First-principles data

With rev-vdW-DF2//r2SCAN+rVV10, we obtain for the reaction [C6H13S]* + Mo(CO)6 → [C6H13S]Mo(CO)5* + CO at a full inhibitor layer of hexanethiol (bound by HexSH → C6H13S* + ½ H2; 6.1 per nm²), less one molecule per cell, on W (110), bare (1.48 nm² surface unit cell) (remark: not checked against measurements; other bonds change too; the reference layer relaxed to a lower form) a reaction energy before product desorption, relative to the separated reactants of -1.41 eV and a net reaction energy with reactants and products at infinite separation of 0.06 eV.